- Sn3GeRuP4 in P1, triclinic: GGA-PBEsol bulk elastic modulus 95 GPa
- CsK2Bi in Fm-3m, cubic: GGA-PBEsol bulk elastic modulus 12 GPa